PBEsol gives the (010) surface of Ba2Cu2Ga (Immm) a surface energy γ of 0.64 J m-2.

r2SCAN predicts that the Cd2Zn3O5 (1 1 0) surface (No. 33) has a surface energy γ of 1.05 J m-2.

r2SCAN predicts that the Tl2Mg12Zn12Te13Se13 (1 -1 0) surface (No. 1) has a surface energy γ of 0.47 J m-2.

r2SCAN gives the Sr16Bi8Sc7RhO48 (1 -1 1) surface (No. 2) a surface energy γ of 1.27 J m-2.

r2SCAN+rVV10 predicts that the (103) surface of CsLiCdSe2 (I-4m2) (remark: may be polar) has a surface energy γ of 0.43 J m-2.

r2SCAN+rVV10 gives the pyrochlore yttrium hafnate (2 1 1) surface a surface energy γ of 2.06 J m-2.

r2SCAN gives the (1 0 2) facet of manganese disilicide (MnSi2) (No. 123) a surface energy γ of 1.80 J m-2.

r2SCAN gives the AlTi3SiN6 (0 0 1) surface (No. 11) a surface energy γ of 0.36 J m-2.